DFT results

Q: What does DFT-PBEsol give for LiPdH in P4/mmm?
A: The crystallographic density Dx is 6.50 g cm⁻³ and the D(EF) is 0.18 per eV per atom.

Task: estimate the DFT-r2SCAN result for AgC4N3 in Cmcm.
Answer: crystallographic density Dx 1.94 g cm⁻³, E_hull (compound itself excluded from the hull) 506 meV atom⁻¹ and cohesive energy per atom 5.46 eV/atom

Task: estimate the DFT-r2SCAN result for Ba7Mg26P7 in P4/mmm.
Answer: crystallographic density Dx 2.79 g cm⁻³, E_hull (compound itself excluded from the hull) 185 meV atom⁻¹, cohesive energy per atom 2.42 eV/atom and D(EF) 0.48 per eV per atom

Task: estimate the r²SCAN+rVV10 result for Pb2PoSe in Fd-3m.
Answer: crystallographic density Dx 9.00 g cm⁻³, E_hull (compound itself excluded from the hull) 19 meV atom⁻¹ and cohesive energy per atom 3.32 eV/atom

Task: estimate the DFT-r2SCAN result for LiMg4Au5Ge5 in I-4.
Answer: crystallographic density Dx 8.26 g cm⁻³, E_hull (compound itself excluded from the hull) 58 meV atom⁻¹, cohesive energy per atom 3.34 eV/atom and D(EF) 0.36 per eV per atom

Q: What does DFT-PBE give for Ba2SrSi6 in P-3m1?
A: The crystallographic density Dx is 3.95 g cm⁻³, the E_hull (compound itself excluded from the hull) is 11 meV atom⁻¹, the cohesive energy per atom is 4.00 eV/atom and the D(EF) is 0.29 per eV per atom.

Q: What does DFT-r2SCAN give for CaCuPH in P-6m2?
A: The crystallographic density Dx is 4.11 g cm⁻³, the cohesive energy per atom is 3.56 eV/atom and the D(EF) is 0.307 per eV per atom.

Q: What does DFT-r2SCAN give for CsAu3 in P6/mmm?
A: The crystallographic density Dx is 9.23 g cm⁻³, the E_hull (compound itself excluded from the hull) is 19 meV atom⁻¹, the cohesive energy per atom is 2.97 eV/atom and the D(EF) is 0.19 per eV per atom.